Within r2SCAN, HgPbSn₄TeSSe₄ (Cmmm) (remark: doubtful: the cell and its end members may not have kept one structure) is found to have a mixing energy relative to Pb₂Sn₄TeSSe₄ and Hg₂Sn₄TeSSe₄ in the Cmmm structure of 0.966 meV atom⁻¹.